First-principles data

1. Bi8SiF6 (101) surface (P1): DFT (r2SCAN) E_surf 0.2 J m⁻²
2. Fe5Ni3 (Cmmm): Meep, on r2SCAN wire-grid PER at 193 nm 9.2 dB, optical transmission through the wire-grid polarizer (WGP) at 193 nm 22 %
3. Ta3Ru2 (Cmmm): DFT (r2SCAN) volume per atom 16 Å³ per atom
4. YNb3O6 (Cm): hybrid DFT (HSE06) highest principal lattice thermal conductivity at 300 K from the Peierls–Boltzmann equation with the HSE06 hybrid functional 8.44 W m⁻¹ K⁻¹
5. Zr2TiN (Immm): DFT (r2SCAN) shear modulus of elasticity 78 GPa, elastic modulus (E) 199 GPa
6. BiTaOF6 (Aem2): r2SCANh (remark: without LO-TO splitting) highest-frequency Γ mode without LO–TO splitting 986 cm⁻¹
7. ZnIn6SbO12 (R-3): DFT (r2SCAN) E_form -1.7 eV/atom
8. In2TeSe4 (I4/m): r2SCAN+rVV10 E_form -0.5 eV/atom
9. (NOF2)(BF4) (C2): r2SCAN+rVV10 magnetic moment 0.0 Bohr magnetons per atom
10. Ac3RhO7 (Cmcm): DFT (r2SCAN) shear modulus of elasticity 45 GPa, elastic modulus (E) 119 GPa
11. TaW2 (P-3m1): DFT (r2SCAN) shear modulus of elasticity 110 GPa, elastic modulus (E) 292 GPa
12. LiAgGe2Cl6 (Pa-3): DFT (r2SCAN) E_form -1.1 eV/atom